Task: estimate the r²SCAN+rVV10 result for W(110) with adsorbed Co(CO)<sub>3</sub>(NO) and no other surface species or termination layer (molecular adsorption, coverage 0.88 nm⁻²) (remark: this method missed its lab check).
Answer: E<sub>ads</sub> (negative for stable adsorption) -6.14 eV

Q: What does HSE06 on r²SCAN+rVV10 geometries give for Mn-doped m-ZrO<sub>2</sub> (P21/c), 9.38 cat% Mn, with 4.69% compensating O vacancies (stress-free, Zr<sub>29</sub>Mn<sub>3</sub>O<sub>61</sub> SQS supercell, one configuration) (remark: not checked against measurements)?
A: The calculated bandgap (counting any defect levels) is 3.16 eV.

Q: What does rev-vdW-DF2 give for SiI<sub>2</sub>OC(CH<sub>3</sub>)(CHC(CH<sub>3</sub>)(O))* → SiIOC(CH<sub>3</sub>)(CHC(CH<sub>3</sub>)(O))* + I* on the Si-terminated IrSi(011) surface (b < a < c)?
A: The Si-I separation at the saddle point for the dissociating bond is 3.18 angstrom, the modulus of the imaginary harmonic frequency of the transition structure on a rigid slab is 92 1/cm, the net QTAIM charge on the adsorbate in the transition state is -1.11 e and the ZPE correction to E<sub>a</sub>,fwd is -0.01 eV.

Task: estimate the r²SCAN+rVV10//rev-vdW-DF2 result for CHNH<sub>2</sub> adsorbed on the Mo(110) surface (remark: the same calculation in rev-vdW-DF2 missed its lab check).
Answer: formation energy E<sub>f</sub> with respect to gaseous CH<sub>4</sub>, NH<sub>3</sub> and H<sub>2</sub> 0.32 eV

Q: What does B2GP-PLYP-D3(BJ)//ωB97X-D3(BJ) give for the gas-phase dissociative electron attachment e⁻ + MoCl2(NCMe) → MoCl2⁻ + MeCN (NCMe: acetonitrile) (remark: not checked against measurements)?
A: The reaction threshold energy from thermochemistry at 0 K is -0.50 eV.

Q: What does HSE06 on r²SCAN+rVV10 geometries give for a 4-layer stack of BN in Ab Ca Ab Ba stacking (site letters run upward through the stack, cations lowercase and anions uppercase) (remark: not checked against measurements)?
A: The VBM energy at 0.95 of the way from Γ to K, with the vacuum level above the slab set to zero is -6.550 eV, the fraction of the VBM state localized on layer 1 from the bottom is 15 %, the fraction of the VBM state localized on layer 2 from the bottom is 74 %, the fraction of the VBM state localized on layer 3 from the bottom is 9 %, the fraction of the VBM state localized on layer 4 from the bottom is 2 % and the M-valley conduction band edge E<sub>c</sub> relative to the vacuum level on the upper side is -0.961 eV.

Task: estimate the RPBE ΔSCF on r²SCAN+rVV10 geometries result for a Si atom (bonded to 2 Cl, and to 3 Ru of the surface) of intact adsorbed SiCl2 on bare Ru(0001) (coverage 0.99 per nm²) (remark: not checked against measurements; at best metastable, as a reacted form is lower).
Answer: ΔE<sub>B</sub>(Si 2p3/2) relative to Si bound to 2 Cl in SiCl<sub>2</sub>(g), with the adsorbate-free work function φ added to the Fermi-referenced E<sub>B</sub> -4.12 eV

Task: estimate the r²SCAN+rVV10 result for polar orthorhombic Hf<sub>0.5</sub>Zr<sub>0.5</sub>O<sub>2</sub> (space group 29) with cation-site Lu at 18.8% and compensating O vacancies on 4.69% of the O sublattice (stress-free, Hf<sub>13</sub>Zr<sub>13</sub>Lu<sub>6</sub>O<sub>61</sub> SQS supercell, one configuration) (remark: the polar phase is strongly distorted).
Answer: ⟨ε^S⟩, static relative permittivity 23.8, static relative permittivity ε<sub>r</sub> along the long axis a at constant strain 20.8, b-axis static k value at fixed strain 23.9 and static dielectric constant along the polar c axis at fixed strain 26.7

Task: estimate the transition-state theory on optB88-vdW//r²SCAN+rVV10 result for the reaction C2H5* + H2 → C2H6 + H* at a full inhibitor layer of iodoethane (bound by EtI + H* → C2H5* + HI; 4.5 per nm²) on amorphous Al<sub>2</sub>O<sub>3</sub> film surface with an areal OH density of 7.2/nm² (cell footprint 1.11 nm², gas pressure set to 10 Pa) (remark: r2SCAN+rVV10 missed its lab check on layers' densities and losses; one patch of a glass that a learned potential made; the slab has a lower form; with estimated vibrations).
Answer: log k (base 10, k in s⁻¹) for the surface reaction from the adsorbed state at 250 °C -24.0

Task: estimate the optB88-vdW//rev-vdW-DF2 result for Ta(NH)F* dissociation to TaNF* + H* over ε-TaN(10-11) with N termination (remark: the same calculation in rev-vdW-DF2 missed its lab check).
Answer: E<sub>a</sub> from the adsorbed reactant 0.80 eV

Task: estimate the r²SCAN with semicore states result for a Ga atom (bonded to 4 O at 1.82 to 1.87 Å) (the 2nd highest in coupling of 3 such) in a-InGaZnO<sub>4</sub> at a low density of 5.53 g/cm³ (pristine, quenched model 1) (remark: such values missed their lab check; a learned potential made the glass).
Answer: ⁷¹Ga quadrupole coupling C_Q (eQV_zz/h) 14.3 MHz

Task: estimate the DD-PBE0 on HSE06 geometries result for a defect pair of a substitutional fluorine impurity at the oxygen site and a substitutional carbon impurity at the oxygen site (F<sub>O</sub>–C<sub>O</sub>) in monoclinic HfO<sub>2</sub> (charge +2, spin 1/2, on the O site with 3 Hf at a mean 2.08 Å and the O site with 3 Hf at a mean 2.08 Å, about C1 symmetry, nucleus: Hf with 5 O at 2.09 to 2.16 Å, 1 C at 2.20 Å and 1 F at 2.25 Å, 2.2 Å from the atom with the most spin) (remark: the isotropic part lacks core polarization).
Answer: ¹⁷⁷Hf Fermi contact hyperfine interaction 2.58 MHz and dipolar ¹⁷⁷Hf hyperfine coupling constant T (A∥ = a<sub>iso</sub> + 2T) 4.23 MHz

Q: What does ωB97M-V//ωB97X-D3(BJ) give for the gas-phase electron–CHClI collision process yielding the CHCl⁺ fragment ion, a neutral I atom and 2 free electrons (remark: not checked against measurements)?
A: The reaction threshold energy from thermochemistry at 0 K is 11.39 eV.

Task: estimate the scalar-relativistic r²SCAN result for a single gas-phase pair of neutral Cl and Zr atoms (stationary Zr atom bombarded by Cl at the stated lab energy, classical treatment, repulsive wall only, lowest state found) (remark: not checked against measurements).
Answer: cross-section for nuclear stopping at an energy of 139 eV 228 eV Å², cross-section for nuclear stopping at an energy of 417 eV 411 eV Å², cross-section for nuclear stopping at an energy of 1389 eV 670 eV Å² and cross-section for nuclear stopping at an energy of 4166 eV 964 eV Å²

Task: estimate the RPBE//rev-vdW-DF2 result for the reaction CH2C(CH)CH2* → CH2C(C)CH2* + H* on Mo/N-terminated β-Mo2N(001) (remark: the program warned about an electronic state).
Answer: E<sub>a</sub> from the adsorbed reactant 0.21 eV

Q: What does r²SCAN+rVV10 give for a nonpolar o-phase (Pbcn) Hf<sub>0.5</sub>Zr<sub>0.5</sub>O<sub>2</sub> (111) film with 5 layers of metal ions and vacuum on both sides (indexed with a = 4.9 Å, b = 5.7 Å, c = 5.2 Å, alternating Hf/Zr layers, no adsorbates) (remark: not checked against measurements; it may have no barrier to the lower form; only metastable)?
A: The average M–O_2c bond length at the higher-vacuum-level surface is 1.98 angstrom, the average net Bader charge of O with 2 cation neighbors at the face with the higher E<sub>vac</sub> is -1.26 e, the average M–O_3c bond length at the higher-vacuum-level surface is 2.13 angstrom and the average net Bader charge of O with 3 cation neighbors at the face with the higher E<sub>vac</sub> is -1.36 e.

Task: estimate the r²SCAN result for tantalum at an interstitial site (Ta<sub>i</sub>) in monoclinic B<sub>4</sub>C (space group Cm).
Answer: nearest-neighbour Ta–C distance, charge state +3 1.97 angstrom, nearest-neighbour Ta–C distance, charge state +1 2.00 angstrom, nearest-neighbour Ta–B distance, charge state 0 2.01 angstrom, nearest-neighbour Ta–B distance, charge state -1 2.07 angstrom and nearest-neighbour Ta–B distance, charge state -3 2.04 angstrom

Q: What does r²SCAN give for an In atom (bonded to 5 O; 3.59 Å from the defect) at interstitial H (charge -1; as H on metal; nearest metals In at 1.9 Å, In at 2.1 Å, In at 3.6 Å, In at 3.7 Å and In at 3.8 Å) in a-InZnO (In:Zn = 2:1) (remark: not checked against measurements; a learned potential made the glass; usually not the lowest form at this charge; without the cell's charged background, about 0.2 eV higher per unit of positive charge; with the core hole its sign may differ)?
A: The initial-state In 1s core-level binding energy shift relative to the In average in the defect-free film is 0.35 eV and the initial-state In 1s core-level binding energy shift relative to the same atom in the defect-free structure is 0.08 eV.

Q: What does r²SCAN-D4/SMD//B3LYP-D4 give for Si–O bond cleavage in Si(OH)<sub>3</sub>-OSiH<sub>3</sub> (a cluster model of SiO<sub>2</sub>) by F⁻ in aqueous solution (extra explicit waters: 4, etchant: 1 M, mechanism: associative) (remark: this method missed its lab check)?
A: The ΔG(separated reactants → reactant complex) at 25 °C is -3.0 kJ/mol, the ΔG of TS1 for Si-F bond formation at 25 °C with respect to the separate reactants is 31.4 kJ/mol, the free energy ΔG of the reaction intermediate referenced to infinitely separated reactants (adduct, 25 °C) is 15.8 kJ/mol, the relative free energy of TS2 at 25 °C (Si-O cleavage, separated reactants taken as zero) is 46.1 kJ/mol and the Gibbs free energy of the product complex relative to the separated reactants at 25 °C is 8.1 kJ/mol.

Task: estimate the r²SCAN+rVV10//rev-vdW-DF2 result for IrF<sub>2</sub>* on Al/Ir-terminated IrAl(110) (remark: the same calculation in rev-vdW-DF2 missed its lab check).
Answer: formation energy relative to Ir(s), HF(g) and H<sub>2</sub>(g) 0.65 eV

Q: What does scalar-relativistic LDA give for a single gas-phase pair of neutral Li and I atoms (lowest-energy state found, separate α and β spatial orbitals) (remark: unlike r2SCAN's)?
A: The net number of unpaired spins at a separation of 0.1 Å is 0.00.

Q: What does rev-vdW-DF2 give for Co(tmeda) adsorbed on Si-terminated CoSi2(111) (tmeda: tetramethylethylenediamine)?
A: The shortest Co–Si bond length between adsorbate and surface is 2.29 angstrom, the shortest bond between an Co atom of the adsorbate and an Co atom of the surface is 2.57 angstrom, the shortest N–Si bond length between adsorbate and surface is 2.33 angstrom, the d<sub>max</sub>(C-N) within the adsorbate is 1.50 angstrom, the r(C–C) within the adsorbate is 1.53 angstrom and the d_Co–N of the adsorbed species is 2.08 angstrom.

Task: estimate the ωB97M-V//PBE0-D3(BJ) result for the gas-phase reaction Sb(NH2)3 → Sb(NH2)2 + NH2 (remark: not checked against measurements).
Answer: bond dissociation enthalpy (BDE) at 298 K 288.6 kJ/mol, reaction Gibbs free energy at 298 K and 1 bar 239 kJ/mol, reaction Gibbs free energy at 500 K and 1 bar 206 kJ/mol and reaction Gibbs free energy at 700 K and 1 bar 173 kJ/mol

Task: estimate the GGA-PBEsol result for ZrO<sub>2</sub>, tetragonal, S.G. P42/nmc, cation sites 6.25% Y and 6.25% Ta (epitaxially strained to the (001) plane of the polar phase at -2% biaxial strain, in its own lowest-energy orientation, single Zr<sub>28</sub>Y<sub>2</sub>Ta<sub>2</sub>O<sub>64</sub> SQS) (remark: the same calculation in r2SCAN+rVV10 missed its lab check).
Answer: total energy relative to the ferroelectric orthorhombic (Pca2_1) film 5.2 meV per formula unit

Q: What does HISS give for O-vacancy defect in a-In-Ga-Zn-O of metal composition In:Ga:Zn = 4:2:3 (atomic) (average over samples) (remark: a learned potential made the glass; not checked against measurements)?
A: The depth of the thermodynamic transition level ε(+2/0) below the CBM, using the most stable site for each charge is -0.01 eV.

Task: estimate the a collision-limit estimate on r²SCAN-D4//PBE0-D3(BJ) result for the gas-phase reaction MoCl5(SMe) → MoCl5 + SMe (remark: not checked against measurements; the program warned about an electronic state).
Answer: upper-limit estimate of log10(k<sub>∞</sub> / s⁻¹) at T = 200 °C 6.7, upper-limit estimate of log10(k<sub>∞</sub> / s⁻¹) at T = 300 °C 8.7 and upper-limit estimate of log10(k<sub>∞</sub> / s⁻¹) at T = 400 °C 10.1

Task: estimate the scalar-relativistic r²SCAN result for an isolated pair of neutral Br and Rb atoms (lowest electronic state found, positive if the Rb end is positive).
Answer: dipole moment with the atoms 1.3 Å apart -0.22 D, dipole moment with the atoms 1.4 Å apart -0.20 D, dipole moment with the atoms 1.5 Å apart -0.18 D, dipole moment with the atoms 1.6 Å apart 0.51 D, dipole moment with the atoms 1.8 Å apart 2.99 D and dipole moment with the atoms 2 Å apart 5.00 D

Q: What does r²SCAN+rVV10//rev-vdW-DF2 give for orthorhombic V<sub>6</sub>Si<sub>5</sub> (space group Ibam) (remark: only collinear orders in a small cell were searched)?
A: The M<sub>tot</sub> per f.u. is 1.26 μ_B and the site magnetic moment (max.) is 0.93 μ_B.

Task: estimate the rev-vdW-DF2//r²SCAN+rVV10 result for the reaction O(surface) + 1/2 S2(g) → S(surface) + 1/2 O2(g) on initially bare bixbyite In2O3(111), after replacing 6.8 O per nm² by S (1.78 nm² cell) (remark: not checked against measurements).
Answer: average ΔE of reaction over the coverage range from zero to the present coverage 0.85 eV

Q: What does TASK give for an O vacancy near the interface of amorphous Al2O3 on amorphous InGaZnO4 (2.0 Å into the amorphous Al2O3 from interface 1, at a site bonded to 2 Al + 1 In) (remark: one site in one model; a lower structure may be missing; the same calculation in HSE06 missed its lab check)?
A: The Hubbard U of the defect level, U_eff, with q = +1 as the middle charge state is -1.16 eV.

Q: What does optB88-vdW//rev-vdW-DF2 give for a (112) slab of tetragonal TiAl<sub>3</sub> (space group I4/mmm) (axes: 3.8 × 3.8 × 8.6 Å) (remark: not checked against measurements)?
A: The work function Φ is 4.32 eV.

Q: What does r²SCAN+rVV10 give for Si-doped polar orthorhombic ZrO<sub>2</sub> (Pca2₁) with Si on 6.25% of cation sites ((111) film, -2% biaxial strain, Zr<sub>30</sub>Si<sub>2</sub>O<sub>64</sub> SQS cell, single domain, axis 1 = long axis, axis 3 ∥ P (fluorite reference)) (remark: the polar phase is strongly distorted)?
A: The clamped-ion piezoelectric coefficient e33 is 0.53 C/m2, the e33 − e33^(0), with e33^(0) the clamped-ion term is -3.03 C/m2 and the frozen-ion elastic constant C33 is 473 GPa.